O-deficient site (V_O) with added S close to the a-HfO2/a-InGaZn4O7 interface, 0.2 Å from interface 1 on the amorphous HfO2 side; r2SCAN (remark: one site in one model; the passivant doesn't stay bonded at the defect; the defect moves or rebonds away from this site; includes a wider rearrangement of the stack; an unsure charge correction; its depth differs with its charge; the same calculation in HSE06 missed its lab check); transition level above valence band of amorphous InGaZn4O7 (+6/+4): 1.31 eV
an O vacancy with added 2 F near the interface of amorphous Al2O3 on amorphous InGaZn4O7, 1.9 Å into the amorphous Al2O3 from interface 1; HSE06 (remark: one site in one model; the glass itself may hold the carrier; involves a charge at which the stack's own anions bond to each other; this method missed its lab check); transition level above valence band of amorphous InGaZn4O7 (+2/+1): 0.53 eV